Task: estimate the r2SCAN result for an In atom (with a share of the trapped electrons; neighbours O at 2.10, 2.30 and 2.33 Å; nearest metal Zn at 2.58 Å; 3.13 Å from the defect) at interstitial H (charge -1; as a hydroxyl; nearest metals Zn at 2.3 Å, Zn at 2.4 Å, Zn at 2.5 Å, In at 2.8 Å and Zn at 3.0 Å) in non-crystalline In-Zn oxide of metal composition In:Zn = 1:2 (remark: such values missed their lab check, which had only other elements; a learned potential made the glass; metals trap two of the electrons, and in HSE06 such forms are almost never as stable as charge +1).
Answer: quadrupole coupling constant C_Q of ¹¹⁵In -501 MHz and quadrupolar asymmetry 0.36

Q: What does HISS give for one N atom replacing one O atom in a-InGaZnO$_4$ at a reduced density of 4.75 g/cm³ (at an O site originally bonded to Ga at 1.83 Å, Ga at 1.85 Å, Zn at 1.90 Å) (remark: a learned potential made the glass; not checked against measurements, and a related check on crystals missed; a single hole may be bound too weakly; one site in one model; includes a lasting rearrangement of the glass)?
A: The E$_{CBM}$ - E(0/+) is 2.03 eV and the E(0/+) - E$_{VBM}$ is 1.43 eV.

Q: What does LAK on r2SCAN geometries give for hafnium-doped P6₃mc ZnO with 2.08% substitution on the zinc sublattice (8.8×10²⁰ dopant atoms/cm³) (periodic array of neutral dopants, at the undoped r2SCAN lattice, no spin-orbit coupling) (remark: not checked against measurements)?
A: The VBM shift upon doping, with host-core alignment is -0.011 eV, the valence-band-edge spectral weight after doping is 86 %, the Hf character of the VBM is 0.1 %, the CBM shift upon doping, with host-core alignment is -0.036 eV, the spectral weight retained by the conduction band edge is 99 % and the Hf contribution to the conduction band minimum is 1.2 %.

Q: What does r2SCAN give for an O-vacancy center near the dielectric/semiconductor interface of HfO$_2$/SiO$_2$/s-Si$_{0.5}$Ge$_{0.5}$(001) (strained to Si) (0.3 Å into the Si0.5Ge0.5 from interface 1, the upper (001) face of Si0.5Ge0.5 against SiO2, total charge 0, reaction: Si-Si + H2 → Si-H + H-Si) (remark: one path at one site in one model; not checked against measurements)?
A: The initial-state energy relative to the isolated neutral site and gas-phase H$_2$ is -0.25 eV, the E$_{TS}$ relative to neutral site + H$_2$(g) is 2.12 eV and the energy of the reaction-path end point relative to the neutral site and H$_2$ at infinite separation is 0.62 eV.